DFT results

crystal & system & method & remark & result \\
\hline
amorphous Ga-Zn oxide (Ga:Zn = 1:5) & O atom (bonded to 4 Zn; 3.84 Å from the defect) at interstitial H (charge +1; as a hydroxyl; nearest metals Zn at 2.3 Å, Zn at 2.5 Å, Zn at 2.5 Å, Zn at 2.6 Å and Zn at 2.7 Å) & r²SCAN & not checked against measurements; a learned potential made the glass; without the cell's charged background, about 0.2 eV higher per unit of positive charge; with the core hole its sign may differ & O 1s XPS binding energy shift (initial-state approximation) referenced to the mean of all O sites in the defect-free film -0.01 eV; defect-induced initial-state shift in the O 1s binding energy of the same atom 0.11 eV \\
substitutional nitrogen impurity (N_O) in amorphous In-Ga-Zn-O of composition In:Ga:Zn = 4:1:1 & averaged over 3 sites with 3 In around the substituted O & HSE06 & a learned potential made the glass; not checked against measurements, and a related check on crystals missed & (+1/-1) transition level above the valence band 1.85 eV \\